{"compound": "Mg2Al3GaO8", "space_group": "R-3m", "method": "optPBE-vdW", "computed smallest direct gap [eV]": 4.820}
{"compound": "octahydridosilsesquioxane (Si2O3H2)", "space_group": "R-3", "method": "TM", "computed smallest direct gap [eV]": 6.211}